Calculated properties

compound & space group & case & functional & remark & ⁹¹Zr principal hyperfine coupling constant of smallest magnitude [MHz] & A(⁹¹Zr) principal value (middle in magnitude) [MHz] & A(⁹¹Zr) principal value (largest in magnitude) [MHz] \\
\hline
monoclinic ZrO2 & - & Ta–Mg complex (Ta_{Zr}–Mg_{Zr}), charge -2, spin 1/2, about C1 symmetry, nucleus: Zr with 7 O at 1.98 to 2.37 Å, 3.87 Å from the atom with the most spin & HSE06 & hardly checked against measurements for such a metal; the isotropic part is numerically unsure by about 3 MHz; the isotropic part lacks core polarization & 3.06 & 4.64 & 7.24 \\
low quartz (SiO2) & - & Zr–Zr complex (Zr_{Si}–Zr_{Si}), charge +1, spin 1/2, about C1 symmetry, nucleus: Zr with 4 O at 1.91 to 2.10 Å, part of the defect, 2.1 Å from the atom with the most spin & HSE06 & the isotropic part is numerically unsure by about 3 MHz; the isotropic part lacks core polarization & 7.18 & 20.6 & 20.9 \\
hafnium zirconium oxide (HfZrO4) & Pc & F–Al complex (F_{O}–Al_{Hf}), polar orthorhombic phase, Hf and Zr in alternate (001) planes, charge +1, spin 1/2, on the O site with 2 Hf and 1 Zr at a mean 2.11 Å, about C1 symmetry, nucleus: Zr with 7 O at 2.02 to 2.43 Å, 2.43 Å from the atom with the most spin & HSE06 & a lower, rearranged state exists; the isotropic part is numerically unsure by about 3 MHz; the isotropic part lacks core polarization & 7.10 & 7.53 & 8.42 \\